Relaxed structures from a DFT study of H2O adsorbed on Mo(321) precovered with 3.0 (CH3)3CN per nm²

They can include metastable forms and reference structures, such as a clean host or a free molecule. Learned potentials proposed many of the starting structures, and made any amorphous part.

A slab (C20H47Mo99N5O), relaxed in rev-vdW-DF2 with the first 45 atoms held:
172
Lattice="13.6343 0 0 -5.9991 12.2436 0 0 0 25" pbc="T T F"
Mo 0 0 6
Mo 2.363 1.36 6
Mo 4.727 2.721 6
Mo 7.09 4.081 6
Mo 9.453 5.442 6
Mo -1.818 6.802 6
Mo 0.545 8.162 6
Mo 2.909 9.523 6
Mo 5.272 10.883 6
Mo 9.271 0.291 6.841
Mo 11.635 1.652 6.841
Mo 0.364 3.012 6.841
Mo 2.727 4.373 6.841
Mo 5.09 5.733 6.841
Mo 7.453 7.093 6.841
Mo -3.818 8.454 6.841
Mo -1.454 9.814 6.841
Mo 0.909 11.175 6.841
Mo 4.908 0.583 7.683
Mo 7.272 1.943 7.683
Mo 9.635 3.304 7.683
Mo -1.636 4.664 7.683
Mo 0.727 6.025 7.683
Mo 3.09 7.385 7.683
Mo 5.454 8.745 7.683
Mo 7.817 10.106 7.683
Mo -3.454 11.466 7.683
Mo 0.545 0.875 8.525
Mo 2.909 2.235 8.525
Mo 5.272 3.595 8.525
Mo 7.635 4.956 8.525
Mo 9.998 6.316 8.525
Mo -1.272 7.677 8.525
Mo 1.091 9.037 8.525
Mo 3.454 10.397 8.525
Mo 5.817 11.758 8.525
Mo 9.817 1.166 9.366
Mo 12.18 2.526 9.366
Mo 0.909 3.887 9.366
Mo 3.272 5.247 9.366
Mo 5.636 6.608 9.366
Mo 7.999 7.968 9.366
Mo -3.272 9.328 9.366
Mo -0.909 10.689 9.366
Mo 1.454 12.049 9.366
Mo 3.086 0.118 10.217
Mo 5.448 1.466 10.211
Mo 7.818 2.836 10.214
Mo 10.178 4.192 10.201
Mo -1.082 5.552 10.222
Mo 1.282 6.92 10.218
Mo 3.657 8.28 10.225
Mo 6.019 9.637 10.219
Mo -5.271 10.985 10.238
Mo 5.843 4.5 11.031
Mo -3.047 7.213 11.039
Mo 12.396 0.413 11.095
Mo 1.115 1.771 11.069
Mo 3.471 3.121 11.079
Mo 8.195 5.857 11.066
Mo -0.71 8.562 11.071
Mo 1.671 9.948 11.068
Mo 4.031 11.3 11.066
Mo -0.366 11.572 11.85
Mo 7.975 0.718 11.896
Mo 10.384 2.074 11.897
Mo -0.897 3.418 11.887
Mo 1.463 4.771 11.905
Mo 3.842 6.125 11.883
Mo 6.195 7.513 11.921
Mo 8.587 8.855 11.9
Mo -2.702 10.217 11.915
Mo 6.026 2.349 12.742
Mo 10.737 5.099 12.746
Mo 1.839 7.808 12.747
Mo 3.679 1.016 12.784
Mo 8.36 3.743 12.752
Mo -0.521 6.431 12.79
Mo 4.215 9.116 12.784
Mo -4.621 11.867 12.786
Mo 6.578 10.552 12.883
Mo 4.06 3.987 13.443
Mo 12.909 1.208 13.533
Mo 8.797 6.705 13.462
Mo -0.114 9.443 13.473
Mo 2.173 10.793 13.461
Mo 4.424 12.168 13.518
Mo 1.581 2.587 13.59
Mo 6.324 5.341 13.564
Mo -2.52 8.06 13.578
Mo 10.839 2.913 14.221
Mo 2.02 5.524 14.204
Mo 6.827 8.241 14.241
Mo -2.065 11.026 14.238
Mo 6.161 0.171 14.349
Mo 8.512 1.562 14.316
Mo -0.531 4.185 14.252
Mo 4.271 6.93 14.316
Mo -4.567 9.622 14.301
N 6.141 11.797 14.59
N 1.242 3.91 15.292
N 6.114 6.59 15.32
N -2.752 9.323 15.32
H 2.539 8.334 15.596
N 7.34 0.902 15.791
H 7.997 4.639 15.948
H 8.644 6.295 16.043
H 5.758 9.473 16.017
H -0.51 7.927 16.087
H 4.335 10.55 16.113
C 6.216 11.6 16.061
H -5.291 12.133 16.1
O 3.259 7.939 16.162
H 7.99 10.359 16.164
H 3.655 3.357 16.323
H 12.092 1.511 16.407
H 2.686 1.875 16.436
H 3.802 8.706 16.435
H -0.266 9.68 16.35
H 10.546 0.651 16.529
H 5.63 4.185 16.47
C 7.985 5.564 16.547
H -2.764 6.871 16.529
C 5.366 10.401 16.48
C 7.661 11.374 16.51
C 1.547 3.709 16.734
C 6.564 6.128 16.663
C -0.788 8.781 16.729
C -2.308 8.995 16.705
C 11.619 0.584 16.767
C 2.827 2.88 16.869
H 2.505 5.675 16.902
H 0.32 1.951 17.013
C 5.629 5.032 17.175
C -2.992 7.717 17.198
H 9.552 7.856 17.223
H -2.289 11.11 17.243
H 5.209 0.239 17.27
C 7.287 0.88 17.258
H -0.555 3.486 17.281
H 4.601 5.411 17.265
H 0.771 5.662 17.316
H 7.209 8.114 17.307
H 1.256 10.944 17.332
H 5.428 2.002 17.355
C 0.406 2.963 17.425
C 1.709 5.088 17.391
H 9.17 1.963 17.526
H 7.722 2.994 17.507
H 8.421 5.351 17.538
H 2.885 11.654 17.457
C -2.688 10.159 17.631
H 5.373 10.277 17.576
H 7.742 11.357 17.61
C 5.827 1.041 17.704
C 6.554 7.299 17.656
H -3.781 10.255 17.703
C 8.12 2.029 17.845
H 5.535 7.695 17.782
H -0.429 8.581 17.752
C 1.835 11.776 17.759
H 11.741 0.521 17.861
H 3.12 2.773 17.927
H 5.953 4.667 18.164
H -2.651 7.464 18.215
H 0.597 2.884 18.507
H 1.974 4.991 18.457
H 6.914 6.967 18.642
H -2.286 10.004 18.644
H 5.737 0.995 18.802
H 8.091 2.005 18.946
H 1.779 11.72 18.858

A slab (C20H47Mo99N5O), relaxed in rev-vdW-DF2 with the first 45 atoms held:
172
Lattice="13.6343 0 0 -5.9991 12.2436 0 0 0 25" pbc="T T F"
Mo 0 0 6
Mo 2.363 1.36 6
Mo 4.727 2.721 6
Mo 7.09 4.081 6
Mo 9.453 5.442 6
Mo -1.818 6.802 6
Mo 0.545 8.162 6
Mo 2.909 9.523 6
Mo 5.272 10.883 6
Mo 9.271 0.291 6.841
Mo 11.635 1.652 6.841
Mo 0.364 3.012 6.841
Mo 2.727 4.373 6.841
Mo 5.09 5.733 6.841
Mo 7.453 7.093 6.841
Mo -3.818 8.454 6.841
Mo -1.454 9.814 6.841
Mo 0.909 11.175 6.841
Mo 4.908 0.583 7.683
Mo 7.272 1.943 7.683
Mo 9.635 3.304 7.683
Mo -1.636 4.664 7.683
Mo 0.727 6.025 7.683
Mo 3.09 7.385 7.683
Mo 5.454 8.745 7.683
Mo 7.817 10.106 7.683
Mo -3.454 11.466 7.683
Mo 0.545 0.875 8.525
Mo 2.909 2.235 8.525
Mo 5.272 3.595 8.525
Mo 7.635 4.956 8.525
Mo 9.998 6.316 8.525
Mo -1.272 7.677 8.525
Mo 1.091 9.037 8.525
Mo 3.454 10.397 8.525
Mo 5.817 11.758 8.525
Mo 9.817 1.166 9.366
Mo 12.18 2.526 9.366
Mo 0.909 3.887 9.366
Mo 3.272 5.247 9.366
Mo 5.636 6.608 9.366
Mo 7.999 7.968 9.366
Mo -3.272 9.328 9.366
Mo -0.909 10.689 9.366
Mo 1.454 12.049 9.366
Mo 3.087 0.119 10.217
Mo 5.449 1.466 10.212
Mo 7.818 2.836 10.215
Mo 10.175 4.191 10.2
Mo -1.081 5.552 10.219
Mo 1.284 6.919 10.219
Mo 3.658 8.28 10.226
Mo 6.018 9.637 10.217
Mo -5.27 10.987 10.236
Mo 5.842 4.5 11.031
Mo -3.05 7.213 11.034
Mo 12.397 0.413 11.097
Mo 1.115 1.775 11.077
Mo 3.47 3.123 11.08
Mo 8.192 5.857 11.065
Mo -0.709 8.562 11.07
Mo 1.674 9.947 11.069
Mo 4.033 11.3 11.068
Mo -0.366 11.57 11.848
Mo 7.979 0.714 11.902
Mo 10.381 2.07 11.899
Mo -0.901 3.42 11.878
Mo 1.463 4.769 11.914
Mo 3.845 6.129 11.886
Mo 6.194 7.513 11.918
Mo 8.591 8.858 11.895
Mo -2.701 10.217 11.914
Mo 6.025 2.351 12.741
Mo 10.728 5.104 12.736
Mo 3.68 1.021 12.789
Mo 8.355 3.74 12.754
Mo -0.522 6.434 12.778
Mo 1.842 7.801 12.752
Mo 4.216 9.117 12.788
Mo -4.618 11.87 12.787
Mo 6.58 10.552 12.867
Mo 4.058 3.992 13.443
Mo 12.907 1.211 13.535
Mo 8.799 6.708 13.462
Mo -0.109 9.441 13.473
Mo 2.179 10.793 13.463
Mo 4.436 12.163 13.537
Mo 1.576 2.592 13.603
Mo 6.325 5.341 13.57
Mo -2.526 8.061 13.575
Mo 10.823 2.904 14.211
Mo -0.547 4.194 14.234
Mo 2.023 5.515 14.219
Mo 6.824 8.241 14.225
Mo -2.059 11.029 14.237
Mo 6.157 0.167 14.342
Mo 8.511 1.557 14.327
Mo 4.277 6.93 14.326
Mo -4.562 9.64 14.304
N 6.175 11.783 14.588
N 1.186 3.954 15.313
N 6.135 6.606 15.324
N -2.724 9.308 15.311
H 2.531 8.322 15.59
N 7.308 0.93 15.789
H 7.992 4.644 15.94
H -5.147 11.713 15.941
H 8.702 6.281 15.955
H 5.457 9.56 15.957
C 6.307 11.549 16.05
H -0.594 7.69 16.059
H 7.829 10 16.065
O 3.229 7.914 16.174
H -0.168 9.424 16.183
H 4.265 10.853 16.255
C 7.721 11.069 16.406
H 12.73 1.387 16.488
H 1.145 1.55 16.523
C 8.036 5.587 16.508
H 3.763 8.674 16.483
C 5.283 10.507 16.507
H 11.006 0.96 16.579
H 2.804 2.169 16.632
H 5.518 4.353 16.59
H -2.878 6.896 16.601
C -0.756 8.607 16.648
C 6.643 6.203 16.666
C -2.248 8.974 16.683
C 12.026 0.608 16.808
C 1.281 3.712 16.777
H -0.882 3.338 16.939
H 3.246 4.574 16.886
C 1.784 2.286 17.031
H 5.029 0.637 17.173
H 5.507 2.345 17.23
H 1.944 5.743 17.239
C -3.024 7.78 17.242
H 7.362 8.204 17.174
H -1.925 11.069 17.177
C 7.184 0.956 17.25
H -0.388 5.016 17.282
C 5.705 5.176 17.297
H 9.535 8.004 17.284
C -0.1 3.959 17.406
C 2.275 4.7 17.38
H 0.808 11.055 17.376
H 7.972 2.974 17.452
H 8.509 5.394 17.486
H 7.882 11.046 17.495
H 2.525 11.506 17.53
C 5.743 1.346 17.62
H 9.202 1.697 17.615
H 4.749 5.652 17.551
C 6.712 7.422 17.596
C -2.461 10.197 17.586
H 5.364 10.326 17.591
H -0.361 8.448 17.666
H -3.528 10.452 17.651
H 5.709 7.846 17.752
C 1.499 11.797 17.801
H 12.121 0.466 17.897
C 8.163 1.971 17.854
H 1.799 2.057 18.11
H 6.139 4.76 18.221
H -2.68 7.536 18.26
H -0.087 3.732 18.485
H 2.408 4.525 18.46
H 7.116 7.132 18.579
H -2.083 10.008 18.604
H 5.599 1.346 18.713
H 1.407 11.78 18.899
H 8.059 2.008 18.951

A slab (C20H47Mo99N5O), relaxed in rev-vdW-DF2 with the first 45 atoms held:
172
Lattice="13.6343 0 0 -5.9991 12.2436 0 0 0 25" pbc="T T F"
Mo 0 0 6
Mo 2.363 1.36 6
Mo 4.727 2.721 6
Mo 7.09 4.081 6
Mo 9.453 5.442 6
Mo -1.818 6.802 6
Mo 0.545 8.162 6
Mo 2.909 9.523 6
Mo 5.272 10.883 6
Mo 9.271 0.291 6.841
Mo 11.635 1.652 6.841
Mo 0.364 3.012 6.841
Mo 2.727 4.373 6.841
Mo 5.09 5.733 6.841
Mo 7.453 7.093 6.841
Mo -3.818 8.454 6.841
Mo -1.454 9.814 6.841
Mo 0.909 11.175 6.841
Mo 4.908 0.583 7.683
Mo 7.272 1.943 7.683
Mo 9.635 3.304 7.683
Mo -1.636 4.664 7.683
Mo 0.727 6.025 7.683
Mo 3.09 7.385 7.683
Mo 5.454 8.745 7.683
Mo 7.817 10.106 7.683
Mo -3.454 11.466 7.683
Mo 0.545 0.875 8.525
Mo 2.909 2.235 8.525
Mo 5.272 3.595 8.525
Mo 7.635 4.956 8.525
Mo 9.998 6.316 8.525
Mo -1.272 7.677 8.525
Mo 1.091 9.037 8.525
Mo 3.454 10.397 8.525
Mo 5.817 11.758 8.525
Mo 9.817 1.166 9.366
Mo 12.18 2.526 9.366
Mo 0.909 3.887 9.366
Mo 3.272 5.247 9.366
Mo 5.636 6.608 9.366
Mo 7.999 7.968 9.366
Mo -3.272 9.328 9.366
Mo -0.909 10.689 9.366
Mo 1.454 12.049 9.366
Mo 3.091 0.109 10.213
Mo 5.453 1.474 10.22
Mo 7.8 2.836 10.203
Mo 10.181 4.19 10.216
Mo -1.083 5.555 10.216
Mo 1.287 6.92 10.227
Mo 3.65 8.272 10.217
Mo 5.997 9.628 10.238
Mo -5.275 11.001 10.215
Mo 3.48 3.14 11.043
Mo 8.219 5.848 11.035
Mo 12.378 0.416 11.084
Mo 1.118 1.774 11.066
Mo 5.832 4.492 11.071
Mo -3.075 7.206 11.067
Mo -0.688 8.591 11.066
Mo 1.672 9.944 11.073
Mo 4.026 11.289 11.095
Mo 10.343 2.071 11.829
Mo -2.731 10.215 11.848
Mo 8.023 0.715 11.904
Mo -0.921 3.414 11.903
Mo 1.461 4.757 11.892
Mo 3.819 6.145 11.923
Mo 6.21 7.488 11.889
Mo 8.563 8.845 11.914
Mo -0.373 11.603 11.91
Mo 3.661 0.987 12.749
Mo 5.998 2.378 12.771
Mo 8.398 3.719 12.755
Mo 10.751 5.066 12.751
Mo -0.541 6.435 12.752
Mo 1.849 7.762 12.779
Mo 6.647 10.482 12.783
Mo -4.676 11.879 12.769
Mo 4.21 9.177 12.868
Mo 1.636 2.617 13.45
Mo 12.857 1.236 13.463
Mo 6.423 5.346 13.45
Mo -2.482 8.088 13.465
Mo -0.175 9.436 13.459
Mo 4.538 12.131 13.523
Mo 3.943 3.965 13.564
Mo 8.741 6.705 13.563
Mo 2.093 10.811 13.552
Mo 8.531 1.566 14.217
Mo 4.446 6.832 14.25
Mo -4.418 9.667 14.241
Mo 6.166 0.185 14.332
Mo 10.856 2.844 14.31
Mo -0.391 4.204 14.311
Mo 1.862 5.577 14.32
Mo 6.689 8.268 14.296
Mo -2.204 11.053 14.342
N 3.868 10.441 14.578
N 3.673 5.223 15.329
N 8.502 7.961 15.302
H 0.099 7.018 15.566
N -1.555 3.494 15.758
N -1.018 11.755 15.79
H 6.228 10.25 15.883
H 3.065 8.327 16.028
H 5.445 8.57 16.038
C 4.05 10.24 16.041
H 5.313 3.136 16.096
H 10.495 6.198 16.125
O 0.862 6.705 16.127
H -2.595 7.9 16.172
H 6.113 4.704 16.339
H 1.389 7.519 16.271
H 1.968 9.708 16.341
H 10.743 0.016 16.449
H 2.833 2.903 16.445
C 5.429 9.653 16.363
H 2.974 12.064 16.545
H 8.139 5.607 16.63
C 2.967 9.293 16.562
C 5.326 4.038 16.73
C 3.964 4.741 16.706
C -3.243 7.15 16.669
C 8.935 7.627 16.684
C 3.94 11.583 16.776
H 12.572 1.121 16.887
H 10.182 2.133 17.119
H 0.35 2.17 17.133
C 2.874 3.757 17.141
H 1.891 4.248 17.132
H -4.204 9.701 17.134
C -1.558 3.225 17.203
C 8.056 6.51 17.256
H 6.999 6.817 17.274
H -1.787 9.645 17.303
H -0.015 9.797 17.35
H -3.252 11.74 17.266
C -1.069 11.703 17.255
H 3.506 1.094 17.42
H 4.72 6.684 17.353
H 5.611 9.628 17.449
H 6.06 1.309 17.496
C -0.684 1.982 17.459
H 10.013 3.865 17.505
H 0.033 4.659 17.627
C 8.821 8.885 17.559
H 3.068 9.123 17.646
H 7.781 9.233 17.617
H 1.053 12.073 17.572
C 3.586 0.043 17.723
C 10.634 2.972 17.675
C 3.978 5.934 17.673
H 2.989 6.412 17.718
H -2.867 7.017 17.697
C -0.956 10.238 17.711
H 5.597 3.745 17.758
H -1.602 5.314 17.818
C 6.085 0.271 17.858
H 4.015 11.445 17.868
C -0.982 4.422 17.971
H 3.065 3.38 18.159
H 8.363 6.256 18.283
H -0.678 1.724 18.53
H 9.18 8.688 18.582
H 10.607 2.725 18.748
H 4.244 5.603 18.689
H -0.978 10.168 18.81
H -2.507 12.225 18.82
H 6.023 0.282 18.958
H -0.944 4.202 19.049

A slab (C20H45Mo99N5), relaxed in rev-vdW-DF2 with the first 45 atoms held:
169
Lattice="13.6343 0 0 -5.9991 12.2436 0 0 0 25" pbc="T T F"
Mo 0 0 6
Mo 2.363 1.36 6
Mo 4.727 2.721 6
Mo 7.09 4.081 6
Mo 9.453 5.442 6
Mo -1.818 6.802 6
Mo 0.545 8.162 6
Mo 2.909 9.523 6
Mo 5.272 10.883 6
Mo 9.271 0.291 6.841
Mo 11.635 1.652 6.841
Mo 0.364 3.012 6.841
Mo 2.727 4.373 6.841
Mo 5.09 5.733 6.841
Mo 7.453 7.093 6.841
Mo -3.818 8.454 6.841
Mo -1.454 9.814 6.841
Mo 0.909 11.175 6.841
Mo 4.908 0.583 7.683
Mo 7.272 1.943 7.683
Mo 9.635 3.304 7.683
Mo -1.636 4.664 7.683
Mo 0.727 6.025 7.683
Mo 3.09 7.385 7.683
Mo 5.454 8.745 7.683
Mo 7.817 10.106 7.683
Mo -3.454 11.466 7.683
Mo 0.545 0.875 8.525
Mo 2.909 2.235 8.525
Mo 5.272 3.595 8.525
Mo 7.635 4.956 8.525
Mo 9.998 6.316 8.525
Mo -1.272 7.677 8.525
Mo 1.091 9.037 8.525
Mo 3.454 10.397 8.525
Mo 5.817 11.758 8.525
Mo 9.817 1.166 9.366
Mo 12.18 2.526 9.366
Mo 0.909 3.887 9.366
Mo 3.272 5.247 9.366
Mo 5.636 6.608 9.366
Mo 7.999 7.968 9.366
Mo -3.272 9.328 9.366
Mo -0.909 10.689 9.366
Mo 1.454 12.049 9.366
Mo 3.092 0.109 10.213
Mo 5.456 1.473 10.218
Mo 7.801 2.837 10.203
Mo 10.18 4.19 10.216
Mo -1.083 5.555 10.219
Mo 1.286 6.924 10.232
Mo 3.648 8.274 10.216
Mo 5.997 9.629 10.236
Mo -5.276 11.001 10.214
Mo 3.485 3.137 11.041
Mo 8.219 5.849 11.037
Mo 12.376 0.416 11.086
Mo 1.119 1.772 11.066
Mo 5.837 4.492 11.068
Mo -3.074 7.205 11.067
Mo -0.688 8.591 11.067
Mo 1.67 9.943 11.075
Mo 4.025 11.291 11.096
Mo 10.345 2.072 11.831
Mo -2.732 10.215 11.848
Mo 8.025 0.715 11.906
Mo -0.921 3.414 11.909
Mo 1.456 4.756 11.903
Mo 3.822 6.152 11.912
Mo 6.207 7.488 11.89
Mo 8.56 8.845 11.915
Mo -0.373 11.599 11.913
Mo 3.663 0.982 12.75
Mo 6 2.373 12.773
Mo 8.403 3.72 12.758
Mo 10.755 5.069 12.755
Mo -0.537 6.444 12.765
Mo 1.847 7.764 12.788
Mo 6.642 10.482 12.785
Mo -4.678 11.877 12.769
Mo 4.205 9.179 12.858
Mo 1.628 2.596 13.445
Mo 12.856 1.239 13.467
Mo 3.97 3.952 13.537
Mo 6.419 5.343 13.451
Mo -2.493 8.093 13.458
Mo -0.177 9.433 13.461
Mo 2.093 10.814 13.548
Mo 4.532 12.129 13.529
Mo 8.735 6.708 13.565
Mo 8.54 1.569 14.22
Mo 4.424 6.82 14.244
Mo -4.425 9.672 14.241
Mo 6.167 0.186 14.333
Mo 10.867 2.847 14.317
Mo -0.386 4.228 14.328
Mo 1.862 5.534 14.273
Mo 6.673 8.269 14.294
Mo -2.205 11.057 14.345
N 3.863 10.429 14.57
N 3.649 5.199 15.307
N 8.481 7.97 15.299
N -1.557 3.519 15.769
N -1.012 11.745 15.79
H 6.194 10.133 15.903
H 2.859 8.361 16.01
H 5.346 8.479 15.997
C 4.019 10.209 16.035
H 5.295 3.131 16.131
H 10.453 6.202 16.145
H -2.613 7.895 16.178
H 1.904 9.816 16.336
H 2.816 2.864 16.421
H 6.072 4.708 16.393
C 5.366 9.552 16.357
C 2.873 9.33 16.541
H 3.058 12.097 16.542
H 4.837 12.185 16.45
C 3.912 4.724 16.692
H 8.094 5.64 16.659
C -3.275 7.161 16.679
C 8.908 7.653 16.686
C 5.28 4.036 16.762
C 3.991 11.556 16.772
H 12.579 1.172 16.958
H 1.832 4.209 17.038
C 2.821 3.732 17.101
H -4.221 9.734 17.105
H 0.358 2.23 17.156
H 10.208 2.154 17.184
C -1.554 3.282 17.217
C 8.017 6.552 17.271
H 6.962 6.868 17.283
H -1.902 9.679 17.314
H -0.125 9.684 17.278
C -1.03 11.673 17.256
H -3.204 11.87 17.317
H 4.651 6.663 17.366
H 5.538 9.487 17.443
H 3.676 1.161 17.488
H 6.231 1.195 17.486
C -0.671 2.05 17.5
H 10.006 3.898 17.5
C 8.802 8.925 17.543
H 1.119 11.891 17.526
H 0.022 4.747 17.577
C 3.878 5.929 17.643
H 2.897 6.426 17.603
H 2.961 9.148 17.624
H 7.764 9.278 17.6
C 10.644 3.024 17.704
H -2.906 7.034 17.71
C -1.009 10.197 17.688
C 3.683 0.1 17.766
C 6.192 0.153 17.837
H 5.521 3.749 17.799
H -1.62 5.381 17.792
H 4.053 11.411 17.863
C -0.982 4.504 17.951
H 2.971 3.378 18.134
H 8.319 6.31 18.303
H -0.652 1.824 18.578
H 9.165 8.743 18.567
H 4.066 5.61 18.681
H 10.624 2.821 18.786
H -0.988 10.114 18.787
H 3.61 0.019 18.863
H 6.156 0.156 18.938
H -0.914 4.308 19.033
